Computed values

With BEEF-vdW, we obtain for Cd_Te^× (site 1 of 5) in MgCd5STe5 (P3m1, #156) (36-atom cell) (remark: doubtful: the moment doesn't fit the electron count, so bands are partly filled on this k-mesh) a net spin moment of the cell of 0.666 μB and a largest spin moment on one atom of 0.067 μB.
With r²SCAN, we obtain for Fe_Zn in beta-ZnMoO4 (1 in 4) a net spin moment of the cell of 4 μB and a largest spin moment on one atom of 3.577 μB.
With r²SCAN, we obtain for Ta substituting for Hf in beta-HfMo2O8 (C2/c) (1 in 4) a net spin moment of the cell of 1 μB and a largest spin moment on one atom of 0.189 μB.
With r²SCAN, we obtain for Ti substituting for Mo (site 1 of 2) in alpha-NiMoO4 (C2/m) (1 in 4) a net spin moment of the cell of 6 μB and a largest spin moment on one atom of 1.627 μB.
With r²SCAN, we obtain for V_P^× (next to 2 Al and 2 In) in InAl7P3As5 (Cm, #8) (48-atom cell) (remark: doubtful) a net spin moment of the cell of 0.333 μB and a largest spin moment on one atom of 0.038 μB.
Calculations on V_Al^× in InGaAlP3 (Cc, #9) (36-atom cell) with r²SCAN yield a net spin moment of the cell of 1 μB and a largest spin moment on one atom of 0.315 μB.
Calculations on Mn_Cu in CuInSiTe4 (I-4, #82) (1 in 5) with r²SCAN (remark: doubtful: the moment doesn't fit the electron count, so bands are partly filled on this k-mesh) yield a net spin moment of the cell of 4.75 μB and a largest spin moment on one atom of 4.415 μB.
With LDA, we obtain for Ag substituting for Hg (next to 4 S) in Hg3Zn5S3Se5 (P3m1) (1 in 9) (remark: doubtful) a net spin moment of the cell of 0.201 μB and a largest spin moment on one atom of 0.038 μB.
With r²SCAN, we obtain for C_N in Ca2BeN2 (I4/mmm, #139) (1 in 10) a net spin moment of the cell of 1 μB and a largest spin moment on one atom of 0.322 μB.
Calculations on Na_Mg (site 1 of 2) in Mg2SiO4 (P-3m1, #164) (1 in 12) with r2SCAN+rVV10 yield a net spin moment of the cell of 1 μB and a largest spin moment on one atom of 0.062 μB.
With r²SCAN, we obtain for Co_Cu in stannite-type Cu2CdSnSe4 (1 in 8) (remark: doubtful: the moment doesn't fit the electron count, so bands are partly filled on this k-mesh) a net spin moment of the cell of 2.37 μB and a largest spin moment on one atom of 2.239 μB.
With HISS, we obtain for Bi substituting for Co in D019 WCo3 (P63/mmc) (1 in 18) a net spin moment of the cell of 29.9 μB and a largest spin moment on one atom of 1.943 μB.
With HSEsol, we obtain for V_Sr^× in BaSrFe2O6 (P4/mmm, #123) (40-atom cell) a net spin moment of the cell of 30 μB and a largest spin moment on one atom of 3.603 μB.
Calculations on Ta_Sn in a sheet of SnTeS4 (1 in 12) with GGA-PBEsol yield a net spin moment of the cell of 1 μB and a largest spin moment on one atom of 0.220 μB.
With r2SCAN+D3(BJ), we obtain for P substituting for Se (site 1 of 4) in YSeF (P21/m) (12.5% P) (remark: doubtful: the moment doesn't fit the electron count, so bands are partly filled on this k-mesh) a net spin moment of the cell of 0.600 μB and a largest spin moment on one atom of 0.349 μB.
Calculations on Cl_O (site 1 of 3) in SrNb2O6 (C2/m, #12) (1 in 18) with r²SCAN yield a net spin moment of the cell of 1 μB.
Calculations on V_Zn^× in ZnCrPO5 (P-1, #2) (32-atom cell) with r2SCAN+rVV10 yield a net spin moment of the cell of 0.001 μB and a largest spin moment on one atom of 2.427 μB.
Calculations on a neutral As vacancy (site 3 of 4) in Ga7AlP4As4 (R3m) (48-atom cell) with LDA (remark: doubtful) yield a net spin moment of the cell of 0.485 μB and a largest spin moment on one atom of 0.100 μB.
With HSE12, we obtain for Ga substituting for V (4-fold site) in Sc2VO5 (I-4) (1 in 5) a net spin moment of the cell of 3 μB and a largest spin moment on one atom of 0.661 μB.
Calculations on Vac_F^× in ZrVO4F (C2/m, #12) (28-atom cell) with r2SCAN+rVV10 yield a net spin moment of the cell of 1 μB and a largest spin moment on one atom of 0.321 μB.
Calculations on Mg2Ga10B3N3P12 (Cm, #8) (far pair) with LDA (remark: doubtful) yield a net spin moment of the cell of 0.438 μB and a largest spin moment on one atom of 0.062 μB.
With r²SCAN, we obtain for Au_Ge in GeS2 (P42/nmc, #137) (1 in 8) a net spin moment of the cell of 1 μB and a largest spin moment on one atom of 0.103 μB.
With r2SCAN+D3(BJ), we obtain for Ga_Se^× (site 3 of 3) in In3GaTeSe3 (Pmn21, #31) (32-atom cell) (remark: doubtful: the moment doesn't fit the electron count, so bands are partly filled on this k-mesh) a net spin moment of the cell of 0.778 μB and a largest spin moment on one atom of 0.159 μB.
With GGA-PBEsol, we obtain for Br substituting for O (site 3 of 5) in K2MgH4Cr2O10 (P-1) (1 in 20) a net spin moment of the cell of 1 μB and a largest spin moment on one atom of 0.677 μB.